- potassium zinc phosphate [Pna2_1], electrons: r²SCAN + spin-orbit coupling Seebeck coefficient at 900 K and a carrier concentration of 1e+18 cm⁻³ -548 μV K⁻¹, Seebeck coefficient at 900 K and a carrier concentration of 1e+19 cm⁻³ -351 μV K⁻¹, Seebeck coefficient at 900 K and a carrier concentration of 1e+20 cm⁻³ -167 μV K⁻¹
- InGeO3 [P-31m]: DFT-r2SCAN F_vib including zero-point energy at 50 K 66 meV/atom, F_vib including zero-point energy at 100 K 65 meV/atom, F_vib including zero-point energy at 200 K 56 meV/atom, F_vib including zero-point energy at 298 K 39 meV/atom, F_vib including zero-point energy at 600 K -48 meV/atom, F_vib including zero-point energy at 1000 K -219 meV/atom
- Ca2Mo3O8 [P-1]: r²SCAN+U phonon cut-off frequency ν_max 729 cm⁻¹, maximum longitudinal phonon frequency at the Gamma point 728 cm⁻¹, average phonon wavenumber 353 cm⁻¹, Debye temperature θD from the average phonon frequency 678 K, largest phonon DOS gap 0 cm⁻¹, zero-point vibrational energy 65.7 meV/atom
- ZrO2 [P42/nmc], holes: r²SCAN + spin-orbit coupling Seebeck coefficient at 600 K and a carrier concentration of 1e+18 cm⁻³ 856 μV K⁻¹, Seebeck coefficient at 600 K and a carrier concentration of 1e+19 cm⁻³ 658 μV K⁻¹, Seebeck coefficient at 600 K and a carrier concentration of 1e+20 cm⁻³ 460 μV K⁻¹, Seebeck coefficient at 600 K and a carrier concentration of 1e+21 cm⁻³ 266 μV K⁻¹
- Cu2PdO4 [P-1], absolute temperature 300 K: DFT-r2SCAN intragrain lattice thermal conductivity along a for a grain size of 100 nm 11 W m-1 K-1, κL ∥ b (within one 100 nm grain) 7.7 W m-1 K-1, c-axis lattice thermal conductivity of a single 100 nm grain 8.4 W m-1 K-1
- ScSnNbO6 [P4_2nm], holes: r²SCAN + spin-orbit coupling (PF/τ)_max (300 K) 5.6 ×10¹⁰ W/(m K² s), (PF/τ)_max (600 K) 14 ×10¹⁰ W/(m K² s), (PF/τ)_max (900 K) 23 ×10¹⁰ W/(m K² s)
- Na2ZnPt2O6 [C2/m]: DFT-r2SCAN rms displacement of Na along the a axis at 298 K 0.116 Å, b-axis RMS displacement of Na at 298 K 0.113 Å, r.m.s. amplitude of thermal vibration of Na along the c-axis at T = 298 K 0.098 Å, rms displacement of Zn along the a axis at 298 K 0.071 Å, b-axis RMS displacement of Zn at 298 K 0.071 Å, r.m.s. amplitude of thermal vibration of Zn along the c-axis at T = 298 K 0.095 Å
- Sn2SeS [Pmc21]: r²SCAN and r²SCAN+rVV10 (remark: signs depend on the cell's orientation) Pockels tensor component r33 (electronic part) -0.36 pm/V, Pockels tensor component r23 (electronic part) 0.05 pm/V, Pockels tensor component r13 (electronic part) 0.18 pm/V, Pockels tensor component r51 (electronic part) 0.19 pm/V, Pockels tensor component r42 (electronic part) 0.04 pm/V